Computed values

1. BiSb [#166]: r²SCAN+D4 enthalpy of formation 0.0 eV/atom
2. Fe₄Mo₃NbSi₃P [#6]: DFT-r2SCAN enthalpy of formation -0.4 eV/atom